Q: What does DFT (r2SCAN) give for Nb2Ca2O7 [P21, #4]?
A: The F_vib including zero-point energy at 50 K is 66 meV per atom, the F_vib including zero-point energy at 100 K is 64 meV per atom, the F_vib including zero-point energy at 200 K is 56 meV per atom, the F_vib including zero-point energy at 298 K is 39 meV per atom, the F_vib including zero-point energy at 600 K is -47 meV per atom and the F_vib including zero-point energy at 1000 K is -217 meV per atom.

Q: What does DFT (r2SCAN) give for MoRuP [Pnma]?
A: The pressure derivative of the highest mode frequency is 2.4 cm-1/GPa, the Grueneisen coefficient of the highest-lying vibrational mode is 1.52, the minimum of −∂ln ωi/∂ln V over modes with ωi ≥ 50 cm-1 is 1.35 and the B0 is 276 GPa.

Task: estimate the DFT (r2SCAN) result for RbVO6S [P212121, #19].
Answer: peak electromechanical coupling k² of the shear thickness mode 0.1 %, largest thin-film piezoelectric coefficient e31,f 0.07 C/m² and (e31,f²/ε)_max 0.04 GPa

Q: What does r²SCAN + spin-orbit coupling give for SiAsS3 [C2/m]?
A: The intrinsic σ/τ along the most conductive axis at 900 K is 0.00011 ×10¹⁸ per Ω m s, the intrinsic conductivity per relaxation time σ/τ at 900 K along the second most conductive axis is 9.1e-05 ×10¹⁸ per Ω m s and the undoped σ/τ along the least conducting axis at 900 K is 4.2e-05 ×10¹⁸ per Ω m s.

Q: What does DFT (r2SCAN) give for Na2BSO4F3 [P-1]?
A: The Fröhlich coupling constant α for electrons is 3.79, the polaron binding energy E_pol (electron) is 205 meV, the polaronic electron mass is 1.4 mₑ, the hole polaron coupling constant (Froehlich alpha) is 29.5 and the ⟨ħω_LO⟩ is 51 meV.

Task: estimate the DFT (r2SCAN) result for rutile SnO2 [P42/mnm, #136] (at 300 kelvin).
Answer: frequency ω at which the normalized cumulative κL reaches 50% 104 1/cm and frequency ω at which the normalized cumulative κL reaches 90% 231 1/cm

Task: estimate the r²SCAN+U result for Cs4CdNi3F12 [R-3m] (at 300 K).
Answer: median MFP of heat-carrying phonons 18 nm, median heat-carrier speed 2.0 km s⁻¹ and median phonon lifetime (heat-carrying modes) 8.9 ps

Q: What does HSE06 + spin-orbit coupling give for holes in 2H-MoS2 [P63/mmc]?
A: The Seebeck coefficient S at T = 600 K and doping concentration 1e+18 cm⁻³ is 538 μV/K, the Seebeck coefficient S at T = 600 K and doping concentration 1e+19 cm⁻³ is 342 μV/K, the Seebeck coefficient S at T = 600 K and doping concentration 1e+20 cm⁻³ is 162 μV/K and the Seebeck coefficient S at T = 600 K and doping concentration 1e+21 cm⁻³ is 48 μV/K.

Q: What does DFT (r2SCAN) give for NbZnF6 [C2/m, #12] (remark: has imaginary modes; without LO-TO splitting)?
A: The highest-frequency Γ mode without LO–TO splitting is 653 1/cm.

Task: estimate the r²SCAN+rVV10 result for Al2InSb3 [Cc, #9].
Answer: average on-site IFC (In) 117 N/m, average on-site IFC (Al) 130 N/m and average on-site IFC (Sb) 142 N/m

Task: estimate the r²SCAN+rVV10 result for CH3NH3AsO2·H2O [P21, #4] (remark: without LO-TO splitting).
Answer: highest-frequency Γ mode without LO–TO splitting 3373 1/cm

Task: estimate the PBEsol + spin-orbit coupling result for SrSnP [P4/nmm].
Answer: plasma frequency along the a axis 4.8 eV and ħω_p,c 2.1 eV